First-principles data

| crystal | system | functional | remark | activation energy relative to the separately adsorbed reactants [eV] |
|---|---|---|---|---|
| reaction Ru(dmbd)(CO)3* + O* → Ru(CO)3* + CH3C(CH2)C(CH2)(CH3)O* on Ru(0001) precovered with 7.5 O per nm² | 1.59 nm² cell, dmbd: 2,3-dimethylbutadiene | RPBE//rev-vdW-DF2 | an adsorbed state may be short-lived; the barrier may be too high, as the path starts above the reactants' lowest state; only an estimate, as no saddle converged | 2.61 |